formula & symmetry & system & method & remark & result \\
\hline
HfIrPdIn & F-43m & - & PET-OMAD-S (machine-learned potential) & - & cell volume per atom 17.0 Å^3/atom \\
ordered Mg0.75Cd0.25Te & P-43m & uniaxial strain ε = -1% along [111] & DFT-r2SCAN & without LO-TO splitting & highest Γ-point phonon frequency 272 cm^-1 \\
ScSbO4 & P21/c & - & r2SCAN+D3(BJ) & - & calculated direct band gap 3.064 eV \\
SrCoSi6 & P4/mmm & using the SrCoAl6 cell parameters & DFT-r2SCAN & - & average distance from each atom to its closest neighbor 2.568 Å; mean radius of the first coordination shell around the silicon site 2.678 Å \\
LaAu2Cd & Fm-3m & - & DFT-HSE06 & - & mean density of states in a window of roughly ±0.2 eV centred on EF 0.689 states/eV per atom; average electron speed at the Fermi level 6.555 10⁵ m/s \\
Ag4Zn2Al & Cmmm & - & DFT-HSE06 & doubtful & mean density of states in a window of roughly ±0.2 eV centred on EF 0.247 states/eV per atom \\
Ti4Al3 & I4/mmm & - & DFT-PBEsol & without LO-TO splitting & highest Γ-point phonon frequency 289 cm^-1 \\
TiGe2 & Fddd & using the TiSi2 cell parameters & AM05 & - & mean density of states in a window of roughly ±0.2 eV centred on EF 0.339 states/eV per atom \\